1. a shorted capacitor of wurtzite ZnO (0001) between IrAl(110) electrodes, 8 cation planes thick, CsCl-type IrAl strained to fit the film, abrupt single-domain model: RPBE on r²SCAN+rVV10 geometries (remark: not checked against measurements; the electrode is strained by up to 6.5%; an electrode reconstructed; a band edge is near the Fermi level in r2SCAN+rVV10, so carriers may spill into the film) out-of-plane electric field E_film (negative if opposed to the polarization P) 1.8 MV/cm
2. wurtzite gallium mononitride in P6_3mc, P–H defect pair (P_N–H_i), net spin 1 μB at charge 0 and 0 μB at charge -1, in a metastable form at charge 0: DFT (r2SCAN) (remark: one charge is never the lowest (negative U); this method missed its lab check) ε(-1/0) − E_v 1.24 eV, E_c − ε(-1/0) 1.12 eV
3. transition state for conversion of NbH2Cl3 and H2 into NbH3Cl2 and HCl by homogeneous vapor-phase protonolysis, singlet path: ωB97X-D3(BJ) r(H–Cl) for the bond being formed 1.37 Å, Mayer bond order of the incipient H···Cl bond 0.72
4. transition state for diffusion of B into the Mo/Si-terminated tetragonal MoSi2(110) surface, 1.9 B atoms/nm², between its most stable site on the surface and that up to 2.15 Å deep: rev-vdW-DF2 (remark: the highest saddle may be that of a move along the surface; the saddle leads to a state with a displaced host atom) B vibrational frequency (lower of two transverse modes, frozen lattice) 286 cm-1, frequency ν of the stiffer of the two B vibrations perpendicular to the diffusion path, host held fixed 909 cm-1
5. single Ru adatom on monolayer WSe2 under 1.5% of biaxial tension: rev-vdW-DF2 (remark: the same calculation in r2SCAN+rVV10 missed its lab check on barriers) lowest-barrier direction's hop activation energy 1.083 eV
6. zircon (ZrSiO4), Al–Y defect pair (Al_Si–Y_Zr), charge -1, spin 1/2, about Cs symmetry, nucleus: Si with 4 O at 1.62 to 1.63 Å, 3.51 Å from the atom with the most spin, mean of 2 alike: r²SCAN on HSE06 geometries (remark: the isotropic part lacks core polarization) A_iso(²⁹Si) 1.78 MHz, A_dip(²⁹Si) (A∥ = A_iso + 2A_dip) -0.28 MHz
7. the reaction Al(EtCp)(CH3)* → Al(EtCp)* + CH3* on Al/Ru-terminated RuAl(110): optB88-vdW//rev-vdW-DF2 (remark: this method puts whole depositions too far uphill; an adsorbate's ring lies on the surface, and has nearly left its metal) reaction energy at infinite separation of the adsorbed species 0.20 eV
8. cubic gallium monoarsenide, Si–vacancy defect pair (Si_Ga–V_Ga), charge -1, spin 1/2, about C1 symmetry, nucleus: As with 3 Ga at 2.42 to 2.46 Å, 3.6 Å from the atom with the most spin: PBEsol on HSE06 geometries arsenic-75 quadrupolar coupling constant C_Q -38.1 MHz, ∫(ρ↑ − ρ↓) dV over the atom's Voronoi cell 0.094 electrons
9. gas-phase reaction Si(CH3)2(N(CH3)2)2 + Si(OH)3(Si(OH)3) → Si(CH3)2(N(CH3)2)(Si(OH)3) + Si(OH)3(N(CH3)2), second reactant: a molecular model of an oxygen vacancy, which is an Si-Si bond; surface modeled: silica: ωB97M-V on a saddle from the learned potential OrbMol-v2 (remark: not checked against measurements; DFT didn't confirm this saddle) singlet transition-state energy without ZPE relative to the free reactants 111.4 kJ/mol
10. amorphous In-Ga-Zn oxide (In:Ga:Zn = 2:3:1), In atom (with a share of the trapped electrons; neighbours O at 2.13, 2.16, 2.41 and 2.50 Å; nearest metal In at 2.92 Å; 2.57 Å from the defect) at interstitial H (charge -1; as a hydroxyl; nearest metals Ga at 2.4 Å, Ga at 2.5 Å, In at 2.6 Å, Ga at 2.7 Å and In at 2.9 Å): HSE06 on r²SCAN geometries (remark: such values missed their lab check, which had only other elements; a learned potential made the glass; it may ionize in a larger cell; metals trap two of the electrons, and in HSE06 such forms are almost never as stable as charge +1) ¹¹⁵In NMR quadrupolar coupling parameter C_Q 278 MHz, EFG tensor asymmetry 0.81
11. gallium zinc oxide (amorphous, 1 Ga per 5 Zn), H atom (neighbours Zn at 1.65 Å (which has 3 O), Zn at 1.70 Å (3 O), Zn at 2.09 Å (2 O); nearest O at 2.63 and 2.64 Å) at an O vacancy holding one H (charge -1; as H on metal; the missing O was bonded to 4 Zn; nearest metals Zn at 1.6 Å, Zn at 1.8 Å, Zn at 2.1 Å, Zn at 2.3 Å and Zn at 3.1 Å): DFT (r2SCAN) (remark: such values missed their lab check, which had only other elements; a learned potential made the glass; it may ionize in a larger cell; metals trap two of the electrons, and in HSE06 such forms are almost never as stable as charge +1) ²H quadrupole coupling constant C_Q 0.050 MHz, EFG tensor asymmetry 0.87
12. 4H-SiC (P63mc) with Pb on 2.78% of the C sites (1.3×10²¹ cm⁻³), periodic array of neutral dopants, site beside 4 Si (hexagonal), at the undoped r2SCAN lattice, site symmetry 3m, no spin-orbit coupling: TASK on r²SCAN geometries (remark: not checked against measurements; another form is close in energy, and other methods may prefer it) calculated second in-gap impurity band from the bottom, centroid E − E_VBM 1.14 eV, calculated lower band edge of the next-to-lowest impurity band in the gap, above E_V 0.90 eV, calculated maximum energy of the second-lowest defect band in the gap above the VBM 1.89 eV, band filling of the second-lowest impurity band inside the gap 100 %, localisation on Pb of the next-to-lowest impurity band in the gap 33 %, Pb-neighbor fraction of the second-lowest IB in the gap 21 %